Calculated properties

tetragonal Y5Ni2Cu (I4/mcm, #140) by r2SCAN → absorptive part of the interband relative permittivity at 0.5 eV 78, absorptive part of the interband relative permittivity at 0.75 eV 54, absorptive part of the interband relative permittivity at 1 eV 42, absorptive part of the interband relative permittivity at 1.25 eV 31, absorptive part of the interband relative permittivity at 1.5 eV 24, absorptive part of the interband relative permittivity at 2 eV 16
tetragonal Sc2ZnAl9 (P4/mmm, #123) by r2SCAN → absorptive part of the interband relative permittivity at 0.5 eV 116, absorptive part of the interband relative permittivity at 0.75 eV 71, absorptive part of the interband relative permittivity at 1 eV 46, absorptive part of the interband relative permittivity at 1.25 eV 39, absorptive part of the interband relative permittivity at 1.5 eV 45, absorptive part of the interband relative permittivity at 2 eV 36
Ni2IrSn (P4/mmm) by r2SCAN → absorptive part of the interband relative permittivity at 0.5 eV 48, absorptive part of the interband relative permittivity at 0.75 eV 53, absorptive part of the interband relative permittivity at 1 eV 54, absorptive part of the interband relative permittivity at 1.25 eV 35, absorptive part of the interband relative permittivity at 1.5 eV 30, absorptive part of the interband relative permittivity at 2 eV 27
Sc2CuGa9 (P4/mmm) by r2SCAN → absorptive part of the interband relative permittivity at 3 eV 15, absorptive part of the interband relative permittivity at 5 eV 7.4
Ca3Pd4Sb2 (C2/m) by r2SCAN → absorptive part of the interband relative permittivity at 0.5 eV 28, absorptive part of the interband relative permittivity at 0.75 eV 35, absorptive part of the interband relative permittivity at 1 eV 19, absorptive part of the interband relative permittivity at 1.25 eV 20, absorptive part of the interband relative permittivity at 1.5 eV 25, absorptive part of the interband relative permittivity at 2 eV 14
cubic Ca6InO8 (Fm-3m, #225) by r2SCAN → absorptive part of the interband relative permittivity at 3 eV 0.00, absorptive part of the interband relative permittivity at 5 eV 0.47
tetragonal LaAu2Al2 (I4/mmm, #139) by r2SCAN → absorptive part of the interband relative permittivity at 0.5 eV 46, absorptive part of the interband relative permittivity at 0.75 eV 33, absorptive part of the interband relative permittivity at 1 eV 28, absorptive part of the interband relative permittivity at 1.25 eV 23, absorptive part of the interband relative permittivity at 1.5 eV 17, absorptive part of the interband relative permittivity at 2 eV 18
monoclinic La3Pd4Ga2 (C2/m, #12) by r2SCAN → absorptive part of the interband relative permittivity at 3 eV 12, absorptive part of the interband relative permittivity at 5 eV 6.4
tetragonal MoNi6Zn (P4/mmm, #123) by r2SCAN → absorptive part of the interband relative permittivity at 0.5 eV 54, absorptive part of the interband relative permittivity at 0.75 eV 91, absorptive part of the interband relative permittivity at 1 eV 67, absorptive part of the interband relative permittivity at 1.25 eV 55, absorptive part of the interband relative permittivity at 1.5 eV 66, absorptive part of the interband relative permittivity at 2 eV 38
tetragonal Sc2Au2Zn (P4/mbm, #127) by r2SCAN → absorptive part of the interband relative permittivity at 0.5 eV 64, absorptive part of the interband relative permittivity at 0.75 eV 35, absorptive part of the interband relative permittivity at 1 eV 32, absorptive part of the interband relative permittivity at 1.25 eV 29, absorptive part of the interband relative permittivity at 1.5 eV 19, absorptive part of the interband relative permittivity at 2 eV 15
rhombohedral La2Rh3Si (R-3m, #166) by r2SCAN → absorptive part of the interband relative permittivity at 3 eV 16, absorptive part of the interband relative permittivity at 5 eV 10
TaS2 (R-3m) by r²SCAN+rVV10 → absorptive part of the interband relative permittivity at 0.5 eV 0.23, absorptive part of the interband relative permittivity at 0.75 eV 0.58, absorptive part of the interband relative permittivity at 1 eV 3.3, absorptive part of the interband relative permittivity at 1.25 eV 9.4, absorptive part of the interband relative permittivity at 1.5 eV 8.7, absorptive part of the interband relative permittivity at 2 eV 7.2